Computed values

Within HSE06, a regular Si-Si bond with added H and OH near the interface of SiO2 on Si(001) (in the amorphous SiO2, 0.2 Å away from interface 2) (remark: one site in one model; a lower structure may be missing; its depth differs with its charge; not checked against measurements) is found to have a binding energy (positive if bound) relative to a free H atom and a free OH radical (charge 0 before and after) of 5.30 eV, a binding energy (positive if bound) relative to a free H atom and a free OH radical (Fermi level at the VBM of Si) of 5.30 eV, a binding energy (positive if bound) relative to a free H atom and a free OH radical (Fermi level at mid-gap of Si) of 5.30 eV and a binding energy (positive if bound) relative to a free H atom and a free OH radical (Fermi level at the CBM of Si) of 5.30 eV.